Relaxed structures from a DFT study of the ligand transfer Cl* + Hacac → acac* + HCl, which hands acac to a top Ga atom (originally bonded to 3 N and 2 Cl) on GaN(0001), with three Cl for every four top Ga atoms

They can include metastable forms and reference structures, such as a clean host or a free molecule. Learned potentials proposed many of the starting structures, and made any amorphous part.

A slab (C5Cl9Ga48H17N48O2), relaxed in r2SCAN+rVV10 with the first 57 atoms held:
129
Lattice="11.0056 0 0 -5.5028 9.5311 0 0 0 27.5" pbc="T T F"
H 1.829 0.009 6
H -0.906 1.589 6
H 1.829 3.167 6
H 7.332 3.187 6
H 4.597 4.766 6
H 7.332 6.345 6
H 1.829 6.364 6
H -0.906 7.943 6
H 1.829 9.522 6
N 7.339 0.003 7.02
N 4.586 1.589 6.954
N 10.085 1.589 7.02
N 1.836 3.18 7.02
N 7.339 3.174 7.02
N -0.917 4.766 6.954
N 4.582 4.766 7.02
N -3.667 6.357 7.02
N 1.836 6.351 7.02
N -0.921 7.943 7.02
N 4.586 7.943 6.954
N -3.667 9.528 7.02
Ga 3.708 0.068 7.603
Ga 0.917 1.589 7.639
Ga 6.341 1.589 7.603
Ga 3.708 3.109 7.603
Ga -1.795 3.245 7.603
Ga 0.838 4.766 7.603
Ga 6.42 4.766 7.639
Ga -1.795 6.286 7.603
Ga 3.708 6.422 7.603
Ga 0.917 7.943 7.639
Ga 6.341 7.943 7.603
Ga 3.708 9.463 7.603
N 3.668 0 9.56
N 9.171 0 9.56
N 0.917 1.589 9.56
N 6.42 1.589 9.56
N -1.834 3.177 9.56
N 3.668 3.177 9.56
N 0.917 4.766 9.56
N 6.42 4.766 9.56
N -1.834 6.354 9.56
N 3.668 6.354 9.56
N -4.586 7.943 9.56
N 0.917 7.943 9.56
Ga 1.834 0 10.198
Ga 7.337 0 10.198
Ga -0.917 1.589 10.198
Ga 4.586 1.589 10.198
Ga 1.834 3.177 10.198
Ga 7.337 3.177 10.198
Ga -0.917 4.766 10.198
Ga 4.586 4.766 10.198
Ga -3.669 6.354 10.198
Ga 1.834 6.354 10.198
Ga -0.917 7.943 10.198
Ga 4.586 7.943 10.198
N 1.844 0.001 12.145
N 7.311 0.018 12.129
N 4.575 1.578 12.143
N 10.085 1.579 12.144
N 1.828 3.185 12.143
N 7.362 3.198 12.148
N 4.592 4.733 12.146
N -0.904 4.761 12.145
N 1.862 6.368 12.128
N 7.307 6.366 12.149
N -0.919 7.91 12.129
N 4.583 7.957 12.144
Ga 9.137 0 12.781
Ga 0.917 1.589 12.777
Ga 6.409 1.626 12.776
Ga -1.805 3.177 12.818
Ga 3.654 3.151 12.814
Ga 0.935 4.795 12.78
Ga 6.42 4.766 12.817
Ga -1.861 6.326 12.777
Ga 3.706 6.344 12.772
Ga 0.918 7.943 12.754
Ga -4.601 7.968 12.819
Ga -1.817 9.5 12.779
N 9.063 0.013 14.727
N 0.917 1.591 14.703
N 6.387 1.676 14.706
N 0.984 4.853 14.726
N -1.893 6.283 14.709
N 3.758 6.336 14.7
N 0.919 7.942 14.681
N -1.79 9.428 14.724
N 3.628 3.108 14.78
N -1.755 3.176 14.788
N 6.421 4.767 14.769
N -4.626 8.012 14.791
Ga 7.222 0.041 15.337
Ga 1.929 6.433 15.335
Ga -0.893 7.823 15.337
Ga 1.871 0.047 15.388
Ga 4.56 1.504 15.446
Ga 10.109 1.535 15.391
Ga 1.78 3.186 15.392
Ga 7.381 3.204 15.405
Ga 4.586 4.712 15.4
Ga -0.83 4.787 15.446
Ga 7.291 6.38 15.409
Ga 4.518 8.001 15.445
Cl 6.025 0.346 17.266
Cl 10.477 0.307 17.29
Cl 2.779 1.011 17.268
Cl 0.51 3.508 17.285
Cl -0.545 6.632 17.267
Cl 2.817 7.339 17.258
Cl 7.823 3.247 17.534
Cl 4.374 4.31 17.523
Cl 7.044 6.758 17.54
H -1.919 8.566 19.52
H 6.162 4.739 19.863
H -0.225 8.633 20.077
C -1.248 8.931 20.3
C 4.099 0.887 20.436
H 6.241 1.31 20.395
O 2.939 1.362 20.526
C 5.249 1.728 20.477
C 5.092 3.087 20.642
H 3.252 2.811 20.675
H 7.179 3.548 20.7
O 3.896 3.618 20.746
C 6.217 4.054 20.714
H -1.56 8.458 21.235
H 6.125 4.654 21.621

A slab (C5Cl9Ga48H17N48O2), relaxed in r2SCAN+rVV10 with the first 57 atoms held:
129
Lattice="11.0056 0 0 -5.5028 9.5311 0 0 0 27.5" pbc="T T F"
H 1.829 0.009 6
H -0.906 1.589 6
H 1.829 3.167 6
H 7.332 3.187 6
H 4.597 4.766 6
H 7.332 6.345 6
H 1.829 6.364 6
H -0.906 7.943 6
H 1.829 9.522 6
N 7.339 0.003 7.02
N 4.586 1.589 6.954
N 10.085 1.589 7.02
N 1.836 3.18 7.02
N 7.339 3.174 7.02
N -0.917 4.766 6.954
N 4.582 4.766 7.02
N -3.667 6.357 7.02
N 1.836 6.351 7.02
N -0.921 7.943 7.02
N 4.586 7.943 6.954
N -3.667 9.528 7.02
Ga 3.708 0.068 7.603
Ga 0.917 1.589 7.639
Ga 6.341 1.589 7.603
Ga 3.708 3.109 7.603
Ga -1.795 3.245 7.603
Ga 0.838 4.766 7.603
Ga 6.42 4.766 7.639
Ga -1.795 6.286 7.603
Ga 3.708 6.422 7.603
Ga 0.917 7.943 7.639
Ga 6.341 7.943 7.603
Ga 3.708 9.463 7.603
N 3.668 0 9.56
N 9.171 0 9.56
N 0.917 1.589 9.56
N 6.42 1.589 9.56
N -1.834 3.177 9.56
N 3.668 3.177 9.56
N 0.917 4.766 9.56
N 6.42 4.766 9.56
N -1.834 6.354 9.56
N 3.668 6.354 9.56
N -4.586 7.943 9.56
N 0.917 7.943 9.56
Ga 1.834 0 10.198
Ga 7.337 0 10.198
Ga -0.917 1.589 10.198
Ga 4.586 1.589 10.198
Ga 1.834 3.177 10.198
Ga 7.337 3.177 10.198
Ga -0.917 4.766 10.198
Ga 4.586 4.766 10.198
Ga -3.669 6.354 10.198
Ga 1.834 6.354 10.198
Ga -0.917 7.943 10.198
Ga 4.586 7.943 10.198
N 1.844 0.002 12.144
N 7.311 0.017 12.129
N 4.575 1.578 12.143
N 10.084 1.58 12.144
N 1.828 3.185 12.143
N 7.362 3.198 12.148
N 4.591 4.734 12.147
N -0.903 4.761 12.145
N 1.862 6.368 12.129
N 7.307 6.365 12.148
N -0.919 7.91 12.129
N 4.583 7.957 12.144
Ga 9.136 0.001 12.78
Ga 0.917 1.59 12.776
Ga 6.41 1.625 12.775
Ga -1.806 3.178 12.818
Ga 3.654 3.152 12.815
Ga 0.936 4.795 12.782
Ga 6.42 4.766 12.816
Ga -1.86 6.326 12.777
Ga 3.706 6.345 12.774
Ga 0.917 7.942 12.755
Ga -4.601 7.967 12.817
Ga -1.817 9.5 12.779
N 9.062 0.015 14.727
N 0.916 1.591 14.702
N 6.389 1.674 14.706
N 0.985 4.853 14.728
N -1.892 6.282 14.708
N 3.759 6.339 14.703
N 0.917 7.942 14.683
N -1.791 9.429 14.724
N 3.628 3.109 14.781
N -1.756 3.176 14.787
N 6.421 4.766 14.767
N -4.625 8.011 14.787
Ga 7.222 0.04 15.338
Ga 1.929 6.433 15.338
Ga -0.895 7.822 15.339
Ga 1.869 0.045 15.383
Ga 4.562 1.504 15.438
Ga 10.109 1.536 15.39
Ga 1.781 3.185 15.395
Ga 7.381 3.204 15.405
Ga 4.587 4.714 15.405
Ga -0.829 4.786 15.448
Ga 7.292 6.379 15.403
Ga 4.52 8.005 15.446
Cl 6.002 0.346 17.266
Cl 10.48 0.28 17.284
Cl 2.765 1.005 17.268
Cl 0.491 3.497 17.28
Cl -0.553 6.632 17.27
Cl 2.799 7.337 17.263
Cl 7.819 3.235 17.536
Cl 4.365 4.319 17.524
Cl 7.042 6.743 17.535
H 5.583 2.386 19.529
H -4.718 8.383 19.845
H 1.603 2.292 20.114
O 2.886 3.045 20.126
O 1.027 1.438 20.221
C 3.687 2.132 20.446
C 5.15 2.449 20.532
C 1.893 0.508 20.554
C 3.231 0.801 20.687
C -4.194 8.689 20.754
H 5.287 3.472 20.879
H 3.928 0.022 20.956
H -3.432 7.952 20.996
H 5.686 1.751 21.174
H -4.937 8.725 21.554

A slab (C5Cl9Ga48H17N48O2), relaxed in r2SCAN+rVV10 with the first 57 atoms held:
129
Lattice="11.0056 0 0 -5.5028 9.5311 0 0 0 27.5" pbc="T T F"
H 1.829 0.009 6
H -0.906 1.589 6
H 1.829 3.167 6
H 7.332 3.187 6
H 4.597 4.766 6
H 7.332 6.345 6
H 1.829 6.364 6
H -0.906 7.943 6
H 1.829 9.522 6
N 7.339 0.003 7.02
N 4.586 1.589 6.954
N 10.085 1.589 7.02
N 1.836 3.18 7.02
N 7.339 3.174 7.02
N -0.917 4.766 6.954
N 4.582 4.766 7.02
N -3.667 6.357 7.02
N 1.836 6.351 7.02
N -0.921 7.943 7.02
N 4.586 7.943 6.954
N -3.667 9.528 7.02
Ga 3.708 0.068 7.603
Ga 0.917 1.589 7.639
Ga 6.341 1.589 7.603
Ga 3.708 3.109 7.603
Ga -1.795 3.245 7.603
Ga 0.838 4.766 7.603
Ga 6.42 4.766 7.639
Ga -1.795 6.286 7.603
Ga 3.708 6.422 7.603
Ga 0.917 7.943 7.639
Ga 6.341 7.943 7.603
Ga 3.708 9.463 7.603
N 3.668 0 9.56
N 9.171 0 9.56
N 0.917 1.589 9.56
N 6.42 1.589 9.56
N -1.834 3.177 9.56
N 3.668 3.177 9.56
N 0.917 4.766 9.56
N 6.42 4.766 9.56
N -1.834 6.354 9.56
N 3.668 6.354 9.56
N -4.586 7.943 9.56
N 0.917 7.943 9.56
Ga 1.834 0 10.198
Ga 7.337 0 10.198
Ga -0.917 1.589 10.198
Ga 4.586 1.589 10.198
Ga 1.834 3.177 10.198
Ga 7.337 3.177 10.198
Ga -0.917 4.766 10.198
Ga 4.586 4.766 10.198
Ga -3.669 6.354 10.198
Ga 1.834 6.354 10.198
Ga -0.917 7.943 10.198
Ga 4.586 7.943 10.198
N 1.843 0.002 12.144
N 7.311 0.016 12.128
N 4.576 1.579 12.142
N 10.085 1.58 12.145
N 1.828 3.184 12.145
N 7.364 3.2 12.146
N 4.591 4.732 12.149
N -0.903 4.763 12.144
N 1.863 6.367 12.129
N 7.305 6.366 12.147
N -0.919 7.912 12.128
N 4.583 7.956 12.145
Ga 9.137 0.001 12.778
Ga 0.917 1.588 12.781
Ga 6.411 1.627 12.769
Ga 3.654 3.149 12.82
Ga -1.804 3.179 12.818
Ga 0.935 4.794 12.782
Ga 6.419 4.765 12.818
Ga -1.863 6.328 12.773
Ga 3.706 6.343 12.776
Ga 0.916 7.941 12.752
Ga -4.6 7.969 12.818
Ga -1.817 9.502 12.779
N 9.064 0.013 14.724
N 0.915 1.587 14.708
N 6.396 1.677 14.694
N 0.983 4.85 14.728
N -1.898 6.29 14.702
N 3.758 6.336 14.709
N 0.916 7.939 14.68
N -1.79 9.433 14.722
N 3.63 3.102 14.789
N -1.751 3.182 14.791
N 6.419 4.764 14.769
N -4.626 8.013 14.789
Ga 7.222 0.041 15.326
Ga 1.925 6.43 15.337
Ga -0.897 7.827 15.335
Ga 1.873 0.044 15.396
Ga 4.573 1.499 15.446
Ga 10.107 1.537 15.393
Ga 1.781 3.182 15.396
Ga 7.383 3.203 15.401
Ga 4.586 4.71 15.412
Ga -0.832 4.8 15.442
Ga 7.288 6.379 15.408
Ga 4.522 8.004 15.437
Cl 5.971 0.346 17.232
Cl 10.435 0.3 17.297
Cl 2.737 0.93 17.301
Cl 0.546 3.49 17.299
Cl -0.567 6.593 17.258
Cl 2.781 7.33 17.269
Cl 7.824 3.203 17.532
Cl 4.376 4.285 17.53
Cl 7.019 6.726 17.536
H 1.067 7.082 19.845
H 4.351 0.317 19.926
H 5.994 3.928 19.937
O 4.548 1.8 19.962
O -0.841 8.871 20.056
C 5.72 1.867 20.41
C 0.394 8.982 20.494
C 6.472 0.685 20.684
C 6.313 3.214 20.695
H 7.4 3.184 20.748
C 1.08 7.691 20.752
H 7.488 0.754 21.046
H 2.108 7.84 21.073
H 0.536 7.133 21.518
H 5.931 3.56 21.66

A slab (C5Cl8Ga48H16N48O2), relaxed in r2SCAN+rVV10 with the first 57 atoms held:
127
Lattice="11.0056 0 0 -5.5028 9.5311 0 0 0 27.5" pbc="T T F"
H 1.829 0.009 6
H -0.906 1.589 6
H 1.829 3.167 6
H 7.332 3.187 6
H 4.597 4.766 6
H 7.332 6.345 6
H 1.829 6.364 6
H -0.906 7.943 6
H 1.829 9.522 6
N 7.339 0.003 7.02
N 4.586 1.589 6.954
N 10.085 1.589 7.02
N 1.836 3.18 7.02
N 7.339 3.174 7.02
N -0.917 4.766 6.954
N 4.582 4.766 7.02
N -3.667 6.357 7.02
N 1.836 6.351 7.02
N -0.921 7.943 7.02
N 4.586 7.943 6.954
N -3.667 9.528 7.02
Ga 3.708 0.068 7.603
Ga 0.917 1.589 7.639
Ga 6.341 1.589 7.603
Ga 3.708 3.109 7.603
Ga -1.795 3.245 7.603
Ga 0.838 4.766 7.603
Ga 6.42 4.766 7.639
Ga -1.795 6.286 7.603
Ga 3.708 6.422 7.603
Ga 0.917 7.943 7.639
Ga 6.341 7.943 7.603
Ga 3.708 9.463 7.603
N 3.668 0 9.56
N 9.171 0 9.56
N 0.917 1.589 9.56
N 6.42 1.589 9.56
N -1.834 3.177 9.56
N 3.668 3.177 9.56
N 0.917 4.766 9.56
N 6.42 4.766 9.56
N -1.834 6.354 9.56
N 3.668 6.354 9.56
N -4.586 7.943 9.56
N 0.917 7.943 9.56
Ga 1.834 0 10.198
Ga 7.337 0 10.198
Ga -0.917 1.589 10.198
Ga 4.586 1.589 10.198
Ga 1.834 3.177 10.198
Ga 7.337 3.177 10.198
Ga -0.917 4.766 10.198
Ga 4.586 4.766 10.198
Ga -3.669 6.354 10.198
Ga 1.834 6.354 10.198
Ga -0.917 7.943 10.198
Ga 4.586 7.943 10.198
N 1.836 0.021 12.125
N 4.592 1.583 12.135
N 7.334 3.17 12.128
N 4.582 4.747 12.13
N -3.666 6.36 12.114
N -0.898 7.949 12.136
N 4.576 7.929 12.146
N 7.357 -0.001 12.158
N 10.093 1.576 12.15
N 1.823 3.198 12.157
N -0.926 4.767 12.159
N 1.818 6.356 12.161
Ga 6.425 4.769 12.735
Ga -4.579 7.955 12.735
Ga 0.921 1.603 12.802
Ga 6.421 1.584 12.796
Ga 3.666 3.154 12.79
Ga 9.163 3.164 12.781
Ga 0.895 4.779 12.84
Ga 3.661 6.327 12.776
Ga -1.839 6.378 12.778
Ga 0.925 7.959 12.828
Ga -1.831 9.53 12.775
Ga 3.687 9.519 12.83
N 6.429 4.784 14.649
N 3.662 0.005 14.698
N 0.93 1.615 14.742
N 6.436 1.585 14.739
N 3.663 3.128 14.733
N 9.143 3.149 14.718
N 3.662 6.277 14.721
N -1.868 6.424 14.711
N -4.564 7.965 14.651
N 0.849 4.798 14.848
N 0.94 7.986 14.783
N 3.736 9.484 14.823
Ga 1.838 0.01 15.336
Ga 4.625 4.696 15.336
Ga 7.297 6.361 15.322
Ga 4.64 7.837 15.331
Ga 7.381 0.026 15.448
Ga 4.617 1.547 15.434
Ga -0.892 1.606 15.431
Ga 1.83 3.192 15.421
Ga 7.304 3.211 15.366
Ga -1.038 4.802 15.365
Ga 1.835 6.383 15.443
Ga -0.899 8.006 15.434
O 4.769 0.262 16.99
O -0.631 6.977 17.023
Cl 5.537 3.385 17.141
Cl -2.562 4.753 17.173
Cl 5.593 6.684 17.161
Cl 7.647 0.599 17.538
Cl -0.608 2.123 17.52
Cl 2.273 3.519 17.533
Cl 2.388 6.831 17.512
Cl -3.676 9.346 17.503
C 4.714 0.13 18.278
C -0.506 7.187 18.29
H 0.107 5.151 18.573
H 3.792 2.004 18.72
C -0.621 8.427 18.895
C -0.295 5.982 19.147
C 4.488 1.3 19.166
H 5.439 1.814 19.328
H -1.254 5.675 19.574
H 0.38 6.22 19.968
H -0.593 8.433 19.976
H 4.108 0.965 20.128
